{"compound": "methylated amorphous SiO2 (a model of SiOCH), with 2.8 Si-CH3 and 1.4 OH per nm²", "system": "reaction O-H* + Hf(NMe2)4 → O-Hf(NMe2)3* + HNMe2 (Hf(NMe2)4 = tetrakis(dimethylamido)hafnium) at a full inhibitor layer of acetic acid (bound by AcOH + OH* → C2H3O2* + H2O; 0.7 per nm²), 1.45 nm² cell, gas at 10 Pa", "method": "transition-state theory on optB88-vdW//r²SCAN+rVV10", "remark": "not checked against measurements; one patch of a glass that a learned potential made; the slab may have a lower form; with estimated vibrations", "Arrhenius activation energy for desorption of the gaseous product at 250 °C [eV]": 0.66, "log10 of the rate coefficient for desorption of the gaseous product in s⁻¹ at 250 °C": 11.4}
{"compound": "non-crystalline Si3N4 with 4.3 surface NH2 and 4.3 surface NH per square nanometer", "system": "reaction N-H* + SiH2I2 → N-SiH2I* + HI, surface cell area 1.16 nm², p = 10 Pa", "method": "transition-state theory on ωB97M-V//r²SCAN+rVV10", "remark": "not checked against measurements; its edge-sharing tetrahedra may be unusually reactive; one patch of a glass that a learned potential made; the adsorbed by-product has given its proton to another atom; the slab has a lower form", "Arrhenius activation energy for desorption of the gaseous product at 250 °C [eV]": 0.94, "log10 of the rate coefficient for desorption of the gaseous product in s⁻¹ at 250 °C": 7.0}
{"compound": "amorphous Al2O3 with 7.2 OH/nm²", "system": "reaction C10H23OSi* + H* → C10H24OSi at a full inhibitor layer of (dimethylamino)dimethyl(octyl)silane (bound by SiMe2(nOct)(NMe2) + H* → SiC10H23* + C2H7N; 2.7 per nm²), simulation cell cross-section 1.11 nm²", "method": "transition-state theory on ωB97M-V//r²SCAN+rVV10", "remark": "r2SCAN+rVV10 missed its lab check on layers' densities and losses; one patch of a glass that a learned potential made; the slab has a lower form", "Arrhenius activation energy for desorption of the gaseous product at 250 °C [eV]": 1.80, "log10 of the rate coefficient for desorption of the gaseous product in s⁻¹ at 250 °C": 3.4}